H interstitial defect in a low-density amorphous InGaZnO4 network (5.53 g cm⁻³)
functional: HSE06 (relaxed in HSE06)
remark: a learned potential made the glass; not checked against measurements; in r2SCAN it would probably ionise first at some sites
standard deviation over sites of the lowest single-hop migration barrier for H moving between metal atoms, charge state -1: 0.33 eV